Computed values

compound	symmetry	case	functional	result
Zr2S (zirconium sulfide)	P6_3/mmc, #194	substitutional hafnium impurity at the zirconium site (HfZr), 1 in 16	AM05	N(E) within ~0.4 eV of E_F 0.578 states/eV per atom
ScPd6Sb (scandium palladium antimonide)	P4/mmm, #123	-	HSE06	N(E) within ~0.4 eV of E_F 0.292 states/eV per atom
Nb4InGaC2 (niobium indium gallium carbide)	P-6m2, #187	neutral niobium self-interstitial (Nb_i), 32-atom cell	HISS	N(E) within ~0.4 eV of E_F 0.301 states/eV per atom
Y6ZnSe5	C2/m	neutral Zn-on-Se antisite (site 3 of 3), 36-atom cell	HSE06	N(E) within ~0.4 eV of E_F 0.306 states/eV per atom
La-Pt-Zn compound La3Pt8Zn	Cm, #8	-	HSE06	N(E) within ~0.4 eV of E_F 0.373 states/eV per atom
karelianite (vanadium(III) oxide)	-	substitutional sulfur impurity at the oxygen site (S_O), 1 in 24	PBEsol	N(E) within ~0.4 eV of E_F 0.582 states/eV per atom; maximum local spin moment 1.006 μ_B
Fe-Co-Al compound FeCo3Al2	P4/mmm, #123	-	HSE06	N(E) within ~0.4 eV of E_F 0.173 states/eV per atom; DOS spin polarization near E_F 28.34 %; maximum local spin moment 3.257 μ_B
Ti3TaS2Te5Se	Pm, #6	-	TPSS	N(E) within ~0.4 eV of E_F 0.527 states/eV per atom
Ta-Ru-Co-Pt compound TaRuCoPt	Pmmm, #47	substitutional manganese impurity at the cobalt site (MnCo), 1 in 8	PBEsol	N(E) within ~0.4 eV of E_F 0.768 states/eV per atom; DOS spin polarization near E_F -1.73 %; total spin magnetic moment of the cell 1.81 μ_B; maximum local spin moment 2.095 μ_B
Au-Ag-In compound Au5Ag6In3	P3m1, #156	substitutional tin impurity at the indium site (SnIn) (site 3 of 3), 16.7% Sn	HSE06	N(E) within ~0.4 eV of E_F 0.234 states/eV per atom
La2ScZrAs4 (lanthanum scandium zirconium arsenide)	P2/m, #10	-	r²SCAN+SOC	N(E) within ~0.4 eV of E_F 0.281 states/eV per atom
In6Al5GeP10Sb2	Cm, #8	far pair	PBEsol	N(E) within ~0.4 eV of E_F 0.139 states/eV per atom